Computed values

[PBEsol on r2SCAN+rVV10 geometries] vacuum-separated Hf₀.₅Zr₀.₅O₂ (1̄11) slab containing 6 cation layers and constructed from the monoclinic structure (space group P21/c), Hf and Zr in alternate planes, with 2 H2O taken up on each face, doped with 2 La for Hf and 1 O vacancy per 44 Å² cell, dopants in the second cation layer at the face with the higher vacuum level before doping (remark: not checked against measurements; sensitive to the arrangement of H): dopant-induced change in the vacuum energy difference across the slab (surface with higher E_vac before doping minus the opposite surface) = -0.09 eV
[r2SCAN on r2SCAN+rVV10 geometries] isolated slab with 6 metal-atom layers built from bulk P42/nmc ZrO₂ in the (101) orientation, indexed on a 3.6 × 3.6 × 5.2 Å cell, with 2 H2O taken up on each face, doped with 1 Ti for Zr per 45 Å² cell, dopants in the second cation layer (remark: not checked against measurements; sensitive to the arrangement of H): doping-induced change in the vacuum level difference (dopant-side surface minus opposite surface) = 0.17 eV
[PBEsol on r2SCAN+rVV10 geometries] vacuum-separated Hf₀.₅Zr₀.₅O₂ (1̄11) slab containing 6 cation layers and constructed from the monoclinic structure (space group P21/c), Hf and Zr in alternate planes, with 2 H2O taken up on each face, doped with 1 Si for Hf per 44 Å² cell, dopants in the outermost cation layer at the face with the higher vacuum level before doping (remark: not checked against measurements; includes a lasting rearrangement of the host; sensitive to the arrangement of H): dopant-induced change in the vacuum energy difference across the slab (surface with higher E_vac before doping minus the opposite surface) = -0.28 eV
[LDA on r2SCAN+rVV10 geometries] free-standing ZrO₂ slab (parent phase: polar orthorhombic Pca21, orientation: (001), cation layers: 6), polar axis c, 1×2 cell, with 2 × (OH⁻ added on the positive face and H⁺ added on the negative face), doped with 1 N for O and 1 F for O per 53 Å² cell, dopants in the outermost cation layer at the polarization's positive face (remark: not checked against measurements; includes a lasting rearrangement of the host; sensitive to the arrangement of H): change in vacuum-level discontinuity on dopant incorporation (surface with positive polarization charge minus surface with negative polarization charge) = -0.50 eV
[r2SCAN+rVV10] a free-standing (0001) film of 7 cation layers cut from wurtzite (P63mc) ZnO, 2×2 cell, with 2 × (OH⁻ added on the positive face and H⁺ added on the negative face), doped with 2 N for O and 1 O vacancy per 36 Å² cell, dopants in the outermost cation layer at the polarization's negative face (remark: not checked against measurements; sensitive to the arrangement of H): change in vacuum-level discontinuity on dopant incorporation (surface with positive polarization charge minus surface with negative polarization charge) = -0.40 eV
[PBEsol on r2SCAN+rVV10 geometries] free-standing ZrO₂ slab (parent phase: polar orthorhombic Pca21, orientation: (001), cation layers: 6), c-polar, 1×2 cell, 2 OH⁻ on the +P face and 2 H⁺ on the −P face, 1 La-for-Zr and 1 H interstitial per 53 Å² cell, dopants in the surface cation layer at the −P end (remark: not checked against measurements; sensitive to the arrangement of H): change in vacuum-level discontinuity on dopant incorporation (surface with positive polarization charge minus surface with negative polarization charge) = 0.36 eV
[LDA on r2SCAN+rVV10 geometries] vacuum-separated Hf₀.₅Zr₀.₅O₂ (1̄11) slab containing 6 cation layers and constructed from the monoclinic structure (space group P21/c), Hf and Zr in alternate planes, with 2 H2O taken up on each face, doped with 1 Ti for Hf per 44 Å² cell, dopants in the middle layers (remark: not checked against measurements; sensitive to the arrangement of H; its sign can depend on which middle layer the dopants took): dopant-induced change in the vacuum energy difference across the slab (surface with higher E_vac before doping minus the opposite surface) = 0.11 eV
[r2SCAN+rVV10] free-standing Hf₀.₅Zr₀.₅O₂ slab (parent phase: polar orthorhombic Pca21, orientation: (100), cation layers: 6), polar direction c, Hf and Zr on alternate planes, 1×2 cell, adsorbate-free, 2 Dy on the Hf sublattice with 1 O vacancy per 51 Å² cell, dopants in the innermost layers (remark: not checked against measurements; the doped film is only metastable; includes a rearrangement of a face; its sign can depend on which middle layer the dopants took): dopant-induced change in the vacuum energy difference across the slab (surface with higher E_vac before doping minus the opposite surface) = -0.42 eV
[r2SCAN+rVV10] isolated slab with 6 metal-atom layers built from bulk P42/nmc ZrO₂ in the (101) orientation, indexed on a 3.6 × 3.6 × 5.2 Å cell, with 2 H2O taken up on each face, doped with 1 Sr for Zr and 1 O vacancy per 45 Å² cell, dopants in the second cation layer (remark: not checked against measurements; includes a lasting rearrangement of the host; sensitive to the arrangement of H): doping-induced change in the vacuum level difference (dopant-side surface minus opposite surface) = -0.85 eV